| compound | symmetry | functional | magnetic moment [μB per atom] |
|---|---|---|---|
| GaTe (gallium monotelluride) | R3m | r²SCAN+D3 | 0.00 |
| xenotime-type scandium(III) phosphate | - | r²SCAN+rVV10 | 0.00 |